reaction Ir(CH2CHCHCH2)(Cp)* + O* → Ir(CH2CHCCH2)(Cp)* + OH* on Ir(211) / rev-vdW-DF2 (remark: the barrier may be far too high, as the path may not begin at the reactant's lowest pose) / total net Bader charge of the adsorbed species in the TS geometry -0.75 e / zero-point energy correction to the forward activation energy -0.16 eV